First-principles data

r2SCAN predicts that As6 La3 Zn2 (C2/m) has a cell volume per atom of 23.3 Å^3/atom. r²SCAN+U gives F3 O3 V2 (P1) a cell volume per atom of 12.3 Å^3/atom.